Computed values

We ran LAK on orthorhombic CuRe2Co3Si3 in Amm2 and found that its mean density of states in a window of roughly ±0.4 eV centred on E_F is 0.844 states/eV per atom.

When triclinic Fe4Pt5Ni4 in P-1 is calculated with hybrid DFT (HSE06), the mean density of states in a window of roughly ±0.4 eV centred on E_F is 0.237 states/eV per atom, the spin polarization around the Fermi energy is -3.01 % and the largest single-site spin moment (m_max) is 3.561 Bohr magnetons.

We ran r2SCAN+D3(BJ) on Ba4TaRu3O12 in R-3m and found that its mean density of states in a window of roughly ±0.4 eV centred on E_F is 0.294 states/eV per atom, its spin polarization around the Fermi energy is -73.42 % and its largest single-site spin moment (m_max) is 0.681 Bohr magnetons.

We ran AM05 on monoclinic HfZr3Mo4Si4 in Pm and found that its mean density of states in a window of roughly ±0.4 eV centred on E_F is 0.476 states/eV per atom.

We ran DFT (r2SCAN) on the Ta_W defect in hexagonal Laves phase Be2W (1 in 12) and found that its mean density of states in a window of roughly ±0.4 eV centred on E_F is 0.240 states/eV per atom.

We ran MGGAC on the Cu_Al defect in tetragonal nickel(II) aluminate (NiAl2O4) in I41/amd (1 in 8) and found that its mean density of states in a window of roughly ±0.4 eV centred on E_F is 0.100 states/eV per atom, its spin polarization around the Fermi energy is -99.21 %, its net spin magnetization integrated over the cell is 10 Bohr magnetons and its largest single-site spin moment (m_max) is 1.806 Bohr magnetons.

When the Br_Se defect (site 5 of 7) in trigonal Hf3ZrSe7Te in P3m1 (1 in 21) is calculated with MS0, the mean density of states in a window of roughly ±0.4 eV centred on E_F is 0.250 states/eV per atom.

When Ga substituting for Al in BaPd2Al in R-3m (1 in 8) is calculated with AM05, the mean density of states in a window of roughly ±0.4 eV centred on E_F is 0.470 states/eV per atom.

We ran PBEsol+SOC on the Hf_Np defect in tetragonal Np2Pt2In in P4/mbm (1 in 12) (remark: not the ground state) and found that its mean density of states in a window of roughly ±0.4 eV centred on E_F is 2.188 states/eV per atom, its net spin magnetization integrated over the cell is 33.69 Bohr magnetons, its largest single-site spin moment (m_max) is 3.027 Bohr magnetons and its largest absolute orbital contribution to an atom's magnetic moment is 3.130 Bohr magnetons.

When the neutral H_i defect in orthorhombic uranium boron carbide (UBC) in Cmcm (24-atom cell) is calculated with DFT (PBEsol), the mean density of states in a window of roughly ±0.4 eV centred on E_F is 1.104 states/eV per atom.

When the Zn_Au defect (4-fold site) in monoclinic BaAu3Ge in C2/m (1 in 18) is calculated with HISS, the mean density of states in a window of roughly ±0.4 eV centred on E_F is 0.343 states/eV per atom.

We ran DFT (r2SCAN) on the neutral Fe_Co defect (next to 12 Co) in cubic FeCo7 in Fm-3m (32-atom cell) and found that its mean density of states in a window of roughly ±0.4 eV centred on E_F is 0.677 states/eV per atom, its spin polarization around the Fermi energy is -64.07 %, its net spin magnetization integrated over the cell is 62.49 Bohr magnetons and its largest single-site spin moment (m_max) is 2.927 Bohr magnetons.

We ran rev-vdW-DF2 on a neutral Ni vacancy (7-fold site) in SrCaNi4Sn2 in P-6m2 (32-atom cell) and found that its mean density of states in a window of roughly ±0.4 eV centred on E_F is 0.663 states/eV per atom.

When the Pt_Ir defect in tetragonal Mg3ZrIr4 in P4/mmm (1 in 16) is calculated with r2SCAN+SOC, the mean density of states in a window of roughly ±0.4 eV centred on E_F is 0.353 states/eV per atom.

When the Ta_Hf defect in C15 HfFe2 in Fd-3m (25% Ta) is calculated with DFT (r2SCAN), the mean density of states in a window of roughly ±0.4 eV centred on E_F is 0.556 states/eV per atom, the spin polarization around the Fermi energy is -0.32 %, the net spin magnetization integrated over the cell is 14.86 Bohr magnetons and the largest single-site spin moment (m_max) is 2.434 Bohr magnetons.

We ran DFT (PBEsol) on a neutral C interstitial in Th7Te12 in P-6 (38-atom cell) and found that its mean density of states in a window of roughly ±0.4 eV centred on E_F is 0.282 states/eV per atom.

When Au substituting for Rh in Y4RhAl in F-43m (1 in 4) is calculated with SCAN+rVV10, the mean density of states in a window of roughly ±0.4 eV centred on E_F is 0.843 states/eV per atom.

We ran r2SCAN+rVV10 on tetragonal Au9AgIn2 in P4/mmm and found that its mean density of states in a window of roughly ±0.4 eV centred on E_F is 0.300 states/eV per atom.

When the Sn_Al defect (2-fold site) in hexagonal BaMn2Al9 in P6/mmm (11.1% Sn) is calculated with hybrid DFT (HSE06), the mean density of states in a window of roughly ±0.4 eV centred on E_F is 0.317 states/eV per atom, the spin polarization around the Fermi energy is -17.42 %, the net spin magnetization integrated over the cell is 4.206 Bohr magnetons and the largest single-site spin moment (m_max) is 2.868 Bohr magnetons.

When A15 Ti3Ir is calculated with DFT (r2SCAN), the mean density of states in a window of roughly ±0.4 eV centred on E_F is 1.232 states/eV per atom.

When tetragonal Fe3Co in I4/mmm is calculated with DFT (r2SCAN), the mean density of states in a window of roughly ±0.4 eV centred on E_F is 0.451 states/eV per atom, the spin polarization around the Fermi energy is -43.13 % and the largest single-site spin moment (m_max) is 2.880 Bohr magnetons.

When monoclinic VPdAg in C2/c is calculated with DFT (r2SCAN), the mean density of states in a window of roughly ±0.4 eV centred on E_F is 0.781 states/eV per atom.

We ran DFT (r2SCAN) on trigonal Ti2Mo2AlC3 in P3m1 and found that its mean density of states in a window of roughly ±0.4 eV centred on E_F is 0.392 states/eV per atom.

We ran hybrid DFT (HSE06) on Hf substituting for Ta (site 3 of 4) in Ta2WAlC2 in P3m1 (1 in 16) (remark: doubtful: the cells may differ in a second way, such as a distortion that only some of them made, so their differences needn't come from the stated change) and found that its mean density of states in a window of roughly ±0.4 eV centred on E_F is 0.251 states/eV per atom.

We ran DFT (PBEsol) on the neutral v_Cu defect (6-fold site) in orthorhombic YCu4Ga in Cmmm (36-atom cell) and found that its mean density of states in a window of roughly ±0.4 eV centred on E_F is 0.507 states/eV per atom.

We ran rVV10 on La substituting for Hf (site 4 of 4) in Hf4TaSe5Te5 in P3m1 (1 in 12) and found that its mean density of states in a window of roughly ±0.4 eV centred on E_F is 0.345 states/eV per atom.

When the Ti_Mo defect in Cr3Si-type Mo3Al (1 in 24) is calculated with DFT (r2SCAN), the mean density of states in a window of roughly ±0.4 eV centred on E_F is 0.409 states/eV per atom.

When the In_Zr defect (6-fold site) in Zr3AlC2 MAX phase (1 in 18) is calculated with hybrid DFT (HSE06), the mean density of states in a window of roughly ±0.4 eV centred on E_F is 0.232 states/eV per atom.

When Al substituting for Co in CoPtO4 in I41md (1 in 4) is calculated with DFT (PBEsol), the mean density of states in a window of roughly ±0.4 eV centred on E_F is 0.568 states/eV per atom, the spin polarization around the Fermi energy is -8.97 %, the net spin magnetization integrated over the cell is 3.517 Bohr magnetons and the largest single-site spin moment (m_max) is 0.804 Bohr magnetons.

We ran SCAN on the neutral C_i defect in tetragonal VIrRh2 in P4/mmm (32-atom cell) and found that its mean density of states in a window of roughly ±0.4 eV centred on E_F is 0.622 states/eV per atom.

We ran DFT (PBEsol) on the La_Y defect in cubic Y2PdGa in Fm-3m (1 in 16) and found that its mean density of states in a window of roughly ±0.4 eV centred on E_F is 0.699 states/eV per atom.

When rhombohedral LaCuO3 in R-3c is calculated with PBEsol+U, the mean density of states in a window of roughly ±0.4 eV centred on E_F is 0.268 states/eV per atom.